Crystal & Symmetry & System & Functional & Result \\
\hline
Bi8SiF6 & P422 & wavelength: 193 & HSE06 & 193 nm refractive index calculated with the HSE06 hybrid functional 0.84; Δn at 193 nm (HSE06 bands) 0.407 \\
monoclinic K₂LaAg(BO₃)₂ & No. 14 & - & r²SCAN & crystal density 4.17 g/cm³; energy above the convex hull of competing phases 50 meV atom⁻¹; cohesive energy E_c 5.57 eV atom⁻¹ \\
Cs6In3As5 & Cmce & - & r2SCAN+rVV10 & volume 37.1 Å³ per atom \\
trigonal BaNi₄O₈ & No. 164 & - & r2SCAN+U & K_0 94 GPa \\
Ta2W3Ge2Si8 & I4/mmm & (001) surface & r2SCAN+rVV10 & surface energy 2.09 J/m^2 \\
Sc2ZrAs2Se & Immm & - & r2SCAN+rVV10 & crystal density 5.61 g/cm³; energy above the convex hull of competing phases 52 meV atom⁻¹; cohesive energy E_c 5.46 eV atom⁻¹; electronic density of states at the Fermi level N(E_F) 0.40 per eV per atom \\
trigonal Sn₄Sb & No. 164 & - & r²SCAN & volume 34.8 Å³ per atom \\
rhombohedral Ca₄HoAl₁₅ & No. 166 & - & r²SCAN & intermediate-to-maximum principal plasma frequency ratio 0.96; solar absorptance α_s (flat surface) 31 %; daylight transmittance at a film thickness of 10 nm 9 %; localized surface plasmon resonance quality factor −ε_1/ε_2 at 532 nm 0.78; optical reflectivity at a wavelength of 532 nm 76 %; reflectance contrast between polarisations at 532 nm 0 points \\
rhombohedral WSi₂N₄ & No. 160 & - & r²SCAN & calculated bandgap 2.14 eV \\
AuS & P21/c & temperature: 600, bands: hse06, carriers: holes, doping: 19 & strained cells' stresses (r2SCAN+rVV10) & longitudinal (P-wave) modulus fed into AMSET 86 GPa \\
orthorhombic Mn₂FeGa (100) surface & No. 44 & - & r²SCAN & workfunction 3.99 eV \\
cubic PaIrSn & No. 216 & - & r²SCAN & crystal density 12.55 g/cm³; energy above the convex hull of competing phases 0 meV atom⁻¹; cohesive energy E_c 6.35 eV atom⁻¹ \\
rhombohedral ordered Sr₀.₅Ca₀.₅O & No. 166 & - & r²SCAN & ΔE_f -3.08 eV atom⁻¹ \\
rhombohedral Li₂Sn₂S₃ (011̄5) surface & No. 166 & - & r2SCAN+rVV10 & IP 3.95 eV \\
Li2Te & P63/mmc & (11-23) surface & r2SCAN+D4 & surface energy 0.27 J/m^2 \\
MgAlAsSe & Pmn21 & - & HSE06 & volume 24.5 Å³ per atom \\